{"formula": "wurtzite GaN", "case": "+3% biaxial strain in the (0001) plane, other dimensions held", "lab value": "unstrained GaN (2H, P63mc): band gap 3.4 eV", "xc": "GLLB-SC", "calculated band gap [eV]": 2.63}
{"formula": "ordered ScGa0.5Al0.5O3", "sg": "Cm, No. 8", "xc": "SevenNet-0 (machine-learned potential)", "lowest optical phonon at the zone centre (negative if imaginary) [cm⁻¹]": 97.75}
{"formula": "ordered InP0.875As0.125", "sg": "R3, No. 146", "xc": "PBEsol", "volume [Å³/atom]": 23.3}
{"formula": "ordered MgGe0.5Si0.5O3", "sg": "R3, No. 146", "case": "+1% biaxial strain in the (0001) plane", "xc": "HSE06@PBE", "calculated band gap [eV]": 6.28}